| compound | space group | theory | remark | result |
|---|---|---|---|---|
| Ca8MnGe7O24 | P-1, No. 2 | r2SCANh | - | average volume per atom 10 Å³ per atom |
| PrNi5 | P6/mmm, No. 191 | r2SCAN | 4f moments left out | largest local moment 0.50 Bohr magnetons; net magnetization 0.26 T; absolute DOS spin polarization at E_F 52 %; magnetic energy difference ΔE = E_other − E_FM (lowest-energy other order) 25 meV per magnetic atom |
| ordered Ta0.5Nb0.5O2 | C2/m, No. 12 | G₀W₀@r2SCAN (with r2SCAN's spin-orbit coupling added) | - | theoretical E_g^dir (G0W0+SOC) 1.11 eV; lowest direct bandgap relative to the fundamental bandgap (one-shot GW with spin-orbit interaction) 0.29 eV |
| Ba3Al2Sn2 | Immm, No. 71 | r2SCAN | - | theoretical VBM–CBM gap 0.0 eV |
| Ag2CdSnSe3S(010) | Cm, No. 8 | the study of adsorption in HSE06+D4 (starting from r2SCAN+rVV10's structures) | at this coverage | energy of adsorption of hydrogen from D4-corrected HSE06 0.71 eV |
| MgHgSe2 | I-42d | r2SCAN | - | K_0 49 GPa |
| SrSb2O4 | C2/m, No. 12 | DD-r2SCANH with spin-orbit coupling | - | theoretical VBM–CBM gap 4.8 eV |
| CaNiF6 | R-3 | r2SCAN | - | net magnetization 0.0 μB per atom |
| ScInS3 | I41/amd, No. 141 | r2SCAN+rVV10 | - | theoretical direct gap E_g^dir 1.85 eV |
| fergusonite lutetium orthoniobate | C2/c, No. 15 | r2SCAN | - | K_0 162 GPa |
| TiAl4C4(0001) | P-3m1, No. 164 | RPBE | - | DFT-RPBE adsorption energy E_ads of H -0.29 eV |
| magnesium orthotellurate | R-3, No. 148 | the study of doping limits (r2SCAN, against HSE06's band edges) | - | n-type doping limit below the conduction band minimum 0.55 eV |